First-principles data

crystal  symmetry  theory  polycrystalline shear wave velocity [km s⁻¹]  Debye temperature from elastic wave velocities [K]
Ni3Pt4CoFe  Cm  EAM (force field)  1.850  268.3
ZrBi3AgNa2S8  C2/m  MACE-MPA-0 (machine-learned potential)  1.931  220.1
VTiN2  P4/mmm  optPBE-vdW  5.440  857.3
Ir4SrBa3  Pm  PET-OMat-S (machine-learned potential)  1.426  152.5
Sr2Pd3ZnAlGa3  Cm  PET-OMat-S (machine-learned potential)  1.608  197.2
Al6NiCu3Co2  Pm  MACE-MPA-0 (machine-learned potential)  3.188  460.2
Cu3SbTe3Se  Cm  PET-OMAD-S (machine-learned potential)  1.667  188.8
Mg2Si3O8  C2/m  PBEsol  4.752  757.5
Na3Sr3AsPSb  P-6  MACE-MPA-0+D3(BJ) (machine-learned potential)  2.610  287.5
SnCd2Pd3Gd3  Amm2  PET-OMat-S (machine-learned potential)  1.631  193.2
Ir4Pt4Cu5Ni  P1  PET-OMat-S (machine-learned potential)  2.225  309.8
Al4SnSiTe2  I-4  r2SCAN  2.812  305.4